{"compound": "amorphous multicomponent oxide with In, Ga and Zn cations in a mole ratio of 5:1:3", "system": "In atom (bonded to 5 O; to 6 O without the defect; 3.48 Å from the defect) at interstitial H (charge -1; as H on metal; nearest metals In at 1.8 Å, Zn at 1.9 Å, In at 2.3 Å, Ga at 2.5 Å and Zn at 3.4 Å)", "method": "LAK on r2SCAN geometries", "remark": "such values missed their lab check, which had only other elements; a learned potential made the glass; usually not the lowest form at this charge", "QCC C_Q for In-115 [MHz]": 159}
{"compound": "ZrO₂ (zirconium oxide)", "space_group": "Pca2₁, no. 29", "system": "interstitial As, under the most favourable growth conditions for the dopant, Δμ_As = 0 eV relative to the elemental phase", "method": "r2SCAN with HSE06 band edges", "remark": "a lower state may be missing; not checked against measurements", "energy of formation for net charge +4 with the electron chemical potential at the VBM [eV]": -3.81, "energy of formation for net charge +3 with the electron chemical potential at the VBM [eV]": -2.55, "energy of formation for net charge +2 with the electron chemical potential at the VBM [eV]": 0.99, "energy of formation for net charge +1 with the electron chemical potential at the VBM [eV]": 3.61, "energy of formation for net charge 0 with the electron chemical potential at the VBM [eV]": 7.40, "energy of formation for net charge -1 with the electron chemical potential at the VBM [eV]": 10.97}
{"compound": "HN(CH₃)₂/Ir(111)", "method": "detailed balance with unit sticking on RPBE//rev-vdW-DF2", "remark": "the same calculation in rev-vdW-DF2 missed its lab check on binding energies", "log10 of the desorption rate constant in s⁻¹ at 200 °C": 12.6, "log10 of the desorption rate constant in s⁻¹ at 300 °C": 13.4, "log10 of the desorption rate constant in s⁻¹ at 400 °C": 13.9}
{"compound": "reduced-density amorphous InGaZnO₄ (ρ = 4.75 g cm⁻³)", "system": "In atom (bonded to 5 O; 3.60 Å from the defect) at an O vacancy holding one H (charge +1; as H on metal; the missing O was bonded to 2 Ga and 1 Zn; nearest metals Zn at 2.0 Å, Ga at 2.5 Å, Ga at 3.3 Å, In at 3.6 Å and In at 3.7 Å)", "method": "LAK on r2SCAN geometries", "remark": "such values missed their lab check, which had only other elements; a learned potential made the glass; includes a lasting rearrangement of the glass", "QCC C_Q for In-115 [MHz]": 86}
{"compound": "amorphous multicomponent oxide with In, Ga and Zn cations in a mole ratio of 1:1:2", "system": "O atom (bonded to 1 Ga and 2 Zn; 3.03 Å from the defect) at interstitial H (charge +1; as a hydroxyl; nearest metals Zn at 2.4 Å, Zn at 2.6 Å, Zn at 2.9 Å, In at 2.9 Å and In at 3.4 Å)", "method": "r2SCAN meta-GGA", "remark": "not checked against measurements; a learned potential made the glass; without the cell's charged background, about 0.2 eV higher per unit of positive charge; with the core hole its sign may differ", "initial-state O 1s core-level shift (CLS) from the mean O binding energy in the defect-free film [eV]": -0.01, "initial-state O 1s core-level binding energy shift relative to the same atom in the defect-free structure [eV]": 0.10}
{"compound": "free-standing (-201) nanosheet of β-Ga₂O₃ (C2/m) containing 6 layers of cations", "system": "hkl for a 12.2 × 3.0 × 5.8 Å cell, 2×1 in-plane cell, +1 H₂O per face per 45 Å²", "method": "r2SCAN+rVV10", "remark": "not checked against measurements", "⟨d_bond⟩ in cation layer 1 from the surface (both faces averaged) [Å]": 1.916, "⟨d_bond⟩ in cation layer 2 from the surface (both faces averaged) [Å]": 1.929, "⟨d_bond⟩ in cation layer 3 from the surface (both faces averaged) [Å]": 1.931}
{"compound": "amorphous HfSiO4", "system": "reaction Hf-O + HCl → Hf-Cl + H-O of one molecule with one Hf-O bond, at one 2.16 Å bond picked as typical, with the attacked Hf bonded to 7 O, and the leaving O to 1 Si and 2 Hf at angles of 91° and 137° to the bond, with the molecule beside it, before it reacts", "method": "r2SCAN+rVV10", "remark": "a learned potential made the glass", "separation between the Hf under attack and the departing O [Å]": 2.19, "distance between the attacked Hf and the Cl of the molecule [Å]": 4.21, "interatomic distance between the reacting molecule's Cl and the migrating H [Å]": 1.31, "distance between the leaving O and the transferred H [Å]": 2.77}
{"compound": "reaction InCl₂(NH₃)(g) → InCl₂(g) + NH₃(g)", "method": "ωB97M-V//ωB97X-D3(BJ)", "remark": "not checked against measurements", "bond dissociation energy at 0 K [eV]": 0.90}
{"compound": "amorphous multicomponent oxide with In, Ga and Zn cations in a mole ratio of 1:3:2", "system": "O atom (neighbours Ga at 1.84 Å (which has 3 O), Ga at 2.04 Å (4 O), Zn at 2.11 Å (5 O), In at 2.34 Å (5 O); 2.87 Å from the defect) at an O vacancy (charge +1; the missing O was bonded to 2 Ga and 1 Zn; nearest metals Ga at 1.8 Å, Ga at 1.8 Å, Zn at 2.1 Å, Ga at 2.9 Å and Zn at 3.5 Å)", "method": "HSE06 on r2SCAN geometries", "remark": "not checked against measurements; a learned potential made the glass; this form is never the stable one in HSE06", "oxygen-17 isotropic hyperfine coupling (HFC) [MHz]": -32.4, "smallest-magnitude principal value of the ¹⁷O hyperfine tensor [MHz]": -20.6, "intermediate-magnitude ¹⁷O A-tensor principal component [MHz]": -20.8, "¹⁷O hyperfine principal value (largest in magnitude) [MHz]": -55.9}
{"compound": "polar orthorhombic (Pca21) ZrO₂ with N on 3.12% of the anion sites and compensating vacancies on 1.56% of the O sites", "system": "polar–spacer layer exchange pathway, uniform ferroelectric switching in a Zr₃₂O₆₁N₂ supercell at zero stress", "method": "DFT-LDA", "remark": "not checked against measurements", "energy barrier for polarization reversal [meV per formula unit]": 49.5, "energy difference between the reversed and initial states at fixed dopant positions [meV per formula unit]": 36.2, "half the switched polarization along c [μC/cm²]": 53.2}
{"compound": "gaseous GeH2Ph", "system": "name: dihydrido(phenyl)germanium", "method": "PBE0-D3(BJ)//ωB97X-D3(BJ)", "remark": "not checked against measurements", "ionisation energy (vertical) [eV]": 7.49, "IE_ad [eV]": 6.78, "vertical electron affinity (VEA) [eV]": 1.11, "adiabatic EA [eV]": 1.66, "E(neutral) − E(anion) at the anion's equilibrium geometry [eV]": 2.16}
{"compound": "intermediate species in the vapor-phase ligand exchange of GaF₃ with AlCl₃ producing GaClF₂ and AlCl₂F", "system": "in the singlet state, with the new bonds and those yet to be cleaved", "method": "PW6B95-D3(BJ)//ωB97X-D3(BJ)", "remark": "not checked against measurements", "298 K enthalpy referenced to the isolated reactants [kJ/mol]": -183.0}
{"compound": "the gas-phase dissociative ionization e⁻ + SnMeBr3 → SnBr3⁺ + CH3 + 2 e⁻", "method": "PBE0-D3(BJ)//ωB97X-D3(BJ)", "remark": "not checked against measurements", "thermochemical threshold E_th(0 K) [eV]": 10.93}
{"compound": "amorphous multicomponent oxide with In, Ga and Zn cations in a mole ratio of 1:3:6", "system": "O atom (bonded to 1 Ga and 3 Zn; 3.36 Å from the defect) at interstitial H (charge -1; as a hydroxyl; nearest metals Zn at 2.5 Å, Ga at 2.5 Å, In at 2.6 Å, Zn at 2.6 Å and Zn at 2.9 Å)", "method": "HSE06 on r2SCAN geometries", "remark": "such values missed their lab check; a learned potential made the glass; metals trap two of the electrons, and in HSE06 such forms are almost never as stable as charge +1; includes a lasting rearrangement of the glass; the sign means little, as η is near 1", "¹⁷O quadrupolar coupling constant C_Q [MHz]": 1.92}
{"compound": "[GeF₅]⁻ + H₂O → [GeF₄(OH)]⁻ + HF (in water)", "system": "undissociated solutes at 1 mol L⁻¹ in pure water, no explicit solvent molecules", "method": "r2SCAN-D4/SMD//B3LYP-D4", "remark": "checked against only a few measurements; the continuum hydrates HF too weakly", "ΔG at 25 °C [kJ/mol]": 25.1}
{"compound": "rutile stannic oxide", "space_group": "P4₂/mnm, no. 136", "method": "DFT (PBEsol)", "oxygen–tin distance for the 3 closest tin neighbors [Å]": 2.07, "harmonic oxygen–tin stretch constant for the 3 closest tin atoms [eV/Å²]": 7.3, "NN O–O distance r(O–O) [Å]": 2.61, "O–O stretching force constant for the nearest O neighbor [eV/Å²]": 4.4}
{"compound": "clean Cu(111)", "system": "reaction Ru(tmm)(CO)3 → Ru(CO)3* + tmm* (Ru(tmm)(CO)3 = tricarbonyl(trimethylenemethane)ruthenium) at a full inhibitor layer of butylphosphonic acid (bound by BuPO3H2 → PC4H10O3* + ½ H2; 5.4 per nm²), 10 Pa gas pressure, 1.48 nm² cell", "method": "transition-state theory on optB88-vdW//r2SCAN+rVV10", "remark": "not checked against measurements; a surface atom is drawn up, over an unknown barrier; from a constrained structure, not a true saddle; its electronic state is in doubt; with estimated vibrations", "E_a(from adsorbed state, 250 °C) in the Arrhenius rate law [eV]": 2.95, "log10 of the first-order rate constant for reaction of the adsorbed species, in s⁻¹, at 250 °C": -15.1, "log10 of the reaction probability at 250 °C": -29.0}
{"compound": "InAl7N8", "space_group": "Cm", "system": "W on In's site, an ordered alloy, with the pure elements as reservoirs", "method": "HSE06 hybrid DFT", "remark": "a hybrid suits this metal reservoir poorly; not checked against measurements", "defect formation energy E^f for a mid-gap Fermi level [eV]": 1.09, "favored charge state for the Fermi level at the gap center [e]": 2, "energy of formation for net charge +3 with the electron chemical potential at the VBM [eV]": -5.12, "energy of formation for net charge +2 with the electron chemical potential at the VBM [eV]": -3.46, "energy of formation for net charge +1 with the electron chemical potential at the VBM [eV]": -1.15, "energy of formation for net charge 0 with the electron chemical potential at the VBM [eV]": 2.64}
{"compound": "substrate-free Hf₀.₅Zr₀.₅O₂ film with a thickness of 3 cation layers, cut parallel to the (101) plane of the polar Pca21 crystal", "system": "polar axis: c, ordering: alternate Hf and Zr planes, adsorbates: none, face labels: by as-cut polarization", "method": "r2SCAN+rVV10", "remark": "not checked against measurements; the film left that phase as it relaxed, and what it became depends on the search", "average cation Bader charge in cation layer 1 (counted from the positive polar surface) [e]": 2.57, "average cation Bader charge in cation layer 2 (counted from the positive polar surface) [e]": 2.63, "average cation Bader charge in cation layer 3 (counted from the positive polar surface) [e]": 2.58}
{"compound": "second transition state in the aqueous cleavage of the Ge-O bond of Ge(OH)3-OSi(OH)3 (a cluster model of SiGe's oxide) by OH⁻", "system": "3 further explicit waters, etchant at 1 mol/L, associative path; at this point: Ge-O breaks", "method": "B3LYP-D4/C-PCM", "Ge–O(leaving group) distance [Å]": 2.548, "unsigned wavenumber of the imaginary mode [1/cm]": 92}
{"compound": "BaPtIn2", "space_group": "Cmcm", "system": "r2SCAN structure, axes a < c < b", "method": "LAK + Boltzmann transport with a constant mean free path", "remark": "not checked against measurements", "orbital MR (B ⊥ I, Bλ = 100 T nm, three-axis average) [%]": 1.3, "orbital MR (B ⊥ I, Bλ = 1000 T nm, three-axis average) [%]": 35, "orbital LMR at B × MFP = 100 T nm (mean of three axes) [%]": 0.44, "orbital LMR at B × MFP = 1000 T nm (mean of three axes) [%]": 11}
{"compound": "second intermediate in the aqueous cleavage of the Si-N bond of Si(OH)2-NH in the ring Si(OH)2NH(SiH2NH) (a cluster model of silicon nitride) by acid hydrolysis with H3O⁺", "system": "3 further explicit waters, etchant at 1 mol/L, associative path; at this point: adduct", "method": "B3LYP-D4/C-PCM", "Si–N(leaving group) distance [Å]": 2.063}
{"compound": "gas-phase reaction VCl → V + Cl", "method": "a collision-limit estimate on CCSD(T)//PBE0-D3(BJ)", "remark": "not checked against measurements; a ground state's spin is unsure; a large T1 diagnostic", "log10 of an upper bound on the high-pressure rate constant in s⁻¹ at 200 °C": -29.6, "log10 of an upper bound on the high-pressure rate constant in s⁻¹ at 300 °C": -21.8, "log10 of an upper bound on the high-pressure rate constant in s⁻¹ at 400 °C": -16.4}
{"compound": "a free-standing (011) film of 12 cation layers cut from polar orthorhombic (Pca21) HfO2", "system": "polar axis c, with 1 × (F⁻ added on the positive face and O replaced by F on the negative face) per 37 Å² cell", "method": "r2SCAN+rVV10", "remark": "not checked against measurements", "cation layer 1–2 spacing (numbering from the +P face) [Å]": 1.391, "cation layer 2–3 spacing (numbering from the +P face) [Å]": 1.965, "cation layer 3–4 spacing (numbering from the +P face) [Å]": 1.728, "cation layer 4–5 spacing (numbering from the +P face) [Å]": 1.807, "cation layer 5–6 spacing (numbering from the +P face) [Å]": 1.763, "cation layer 6–7 spacing (numbering from the +P face) [Å]": 1.785}
{"compound": "ZrSiO₄ (zirconium orthosilicate)", "space_group": "I4₁/amd, no. 141", "system": "Y substitutional on Si", "method": "r2SCAN meta-GGA", "remark": "this charge state isn't settled", "d_NN(Y–O) at q = -1 [Å]": 2.03, "Δr(Y) from the lattice site, q = -1 [Å]": 0.65}
{"compound": "reaction Rh(EtCp)(chd)* + O* → Rh(cyclo[CH2CHCHCHCHCH])(EtCp)* + OH* on Rh(211)", "system": "chd: 1,3-cyclohexadiene", "method": "harmonic transition-state theory on RPBE//rev-vdW-DF2", "remark": "the barrier may be too low, as DFT didn't follow the whole path; a much lower path may exist", "log10(k_f/s⁻¹) at 200 °C, per site at unit coverages": -2.2, "log10(k_f/s⁻¹) at 300 °C, per site at unit coverages": 0.5, "log10(k_f/s⁻¹) at 400 °C, per site at unit coverages": 2.3}
{"compound": "gas-phase dissociative ionization e⁻ + GeMe3(NH2) → GeMe2(NH2) + CH3⁺ + 2 e⁻", "method": "PBE0-D3(BJ)//ωB97X-D3(BJ)", "remark": "not checked against measurements", "thermochemical threshold E_th(0 K) [eV]": 13.21}
{"compound": "bare Mo(110) versus methylated amorphous SiO2 (a model of SiOCH), with 2.8 Si-CH3 and 1.4 OH per nm²", "system": "initial uptake of MoOCl4 with no inhibitor, precursor at 10 Pa", "method": "transition-state theory on r2SCAN+rVV10 (no better than guessing on published processes)", "remark": "this method missed its lab check on sticking probabilities; first steps on ideal surfaces, not a film's selectivity; one patch of a glass that a learned potential made; the slab may have a lower form; this approach missed its lab check on selectivity; uptake on Mo(110) may be too high", "orders of magnitude by which uptake on Mo(110) is faster than on SiOCH at 250 °C": 3.5, "orders of magnitude by which uptake on Mo(110) is faster than on SiOCH at 400 °C": 3.8, "orders of magnitude by which uptake on Mo(110) is faster than on SiOCH at 550 °C": 3.9}
{"compound": "Al (aluminum)", "space_group": "Fm-3m, no. 225", "system": "O interstitial migration", "method": "PBEsol + harmonic transition-state theory on rescaled r2SCAN geometries and vibrations", "remark": "the same calculation in r2SCAN missed its lab check on diffusivities", "log₁₀ D (D in m²/s) at 100 °C": -20.5, "log₁₀ D (D in m²/s) at 400 °C": -14.0, "log₁₀ D (D in m²/s) at 800 °C": -11.0, "apparent activation energy of the diffusion coefficient at 400 °C [eV]": 1.08, "common logarithm of the diffusion frequency factor D₀ in m²/s at 400 °C": -5.9}
{"compound": "gaseous Ir(hfac)(cod)", "system": "name: (1,5-cyclooctadiene)(hexafluoroacetylacetonato)iridium", "method": "ωB97X-D3(BJ)", "Ir partial atomic charge (Hirshfeld) [e]": 0.20, "Hirshfeld charge on the hexafluoroacetylacetonato ligand [e]": -0.23, "Hirshfeld charge on the 1,5-cyclooctadiene ligand [e]": 0.02}
{"compound": "aqueous equilibrium [ZnF3(H2O)2]⁻ + F⁻ ⇌ [ZnF4]²⁻ + 2 H2O", "method": "ωB97M-V/SMD//B3LYP-D4 with 12 explicit outer waters", "remark": "this method missed its lab check; the method's mean absolute error on like measurements is 1.8 log units", "log10 of the association constant at 25 °C": -3.7, "Δ_rG⦵(25 °C) [kJ/mol]": 21.4}
{"compound": "shorted PbZr₀.₅Ti₀.₅O₃-based FeCAP (P4mm phase, (001) orientation) with Al(001) electrodes", "system": "17 cation planes thick, ending in (Zr,Ti)O2, ordered alloy, fcc Al strained to fit the film, abrupt single-domain model", "method": "PBEsol with a finer k-mesh on r2SCAN+rVV10 geometries", "remark": "the same calculation in r2SCAN+rVV10 missed its lab check; carriers spilled into the film in r2SCAN+rVV10, so barriers and fields reflect a pinned band edge, not the interface; includes any change in the interface's bonding", "electron barrier with polarization pointing away from the electrode minus that with it pointing toward the electrode [eV]": -0.62}